DFT results

Ga5PAs3Sb (Cm), (010) surface, 4.0 Å film by r2SCAN → electron affinity (EA) 3.60 eV
Mg2AgO6I (R3, No. 146), neutral vacant Ag site, cell size N_atoms = 40 by TM → total spin magnetic moment of the cell 1 μB, maximum local spin moment 0.159 μB
MgPtSn (P-62m, No. 189) by HSE06 → density of states within about 0.2 eV of the Fermi energy 0.264 states/eV per atom
CoNi7Si2Ge2 (Pm), Fe substituting for Ni (next to 1 Co, 1 Ge, 7 Ni and 4 Si), 1 in 14 by r2SCAN+rVV10 → density of states within about 0.4 eV of the Fermi energy 0.541 states/eV per atom
Fe4Si3Ge5 (C2) by PET-OMat-S (machine-learned potential) → formation energy from the elements -0.06 eV per atom
ScTe3 (Cmcm) by r2SCAN+D3(BJ) → cell volume per atom 27.9 Å^3/atom
Ge4Si11C (Cm, No. 8), neutral vacant Ge site (site 2 of 4), cell size N_atoms = 32 by MS0 → density of states within about 0.4 eV of the Fermi energy 0.135 states/eV per atom
ScSbO4 (P2_1/c, No. 14) by r2SCAN → harmonic mean of the directional hole effective masses 1.847 m_e, median ħω of optical transitions 8.933 eV